{"compound": "triclinic Cu1 Fe3 Ni2 Pd1", "space_group": "#1", "method": "HSE06", "calculated band gap Eg [eV]": 0.0}
{"compound": "body-centered tetragonal Ga", "method": "HISS", "calculated band gap Eg [eV]": 0.0, "measured": "Ga (Cmce): band gap 0 eV (a metal, no gap)"}
{"compound": "(11-20) hexagonal Pd1 Sb1 Sr1 surface", "space_group": "#187", "system": "9.1 Å film", "method": "r2SCAN", "calculated band gap Eg [eV]": 0.0}
{"compound": "cubic Fe4 Ge3 Si1", "space_group": "#229", "method": "HSE06", "calculated band gap Eg [eV]": 0.0}
{"compound": "tetragonal Cl4 Pa1", "space_group": "#141", "method": "LDA+SOC", "remark": "doubtful", "calculated band gap Eg [eV]": 0.0}
{"compound": "hexagonal Al1 As3 In2", "space_group": "#186", "method": "HSE06", "calculated band gap Eg [eV]": 1.0}
{"compound": "(11-20) trigonal Ca2 Sr1 Te3 surface", "space_group": "#164", "system": "13.6 Å film", "method": "PBEsol", "calculated band gap Eg [eV]": 1.4}
{"compound": "monoclinic Co1 Mn2 O1 S5", "space_group": "#8", "method": "r2SCAN+rVV10", "calculated band gap Eg [eV]": 0.0}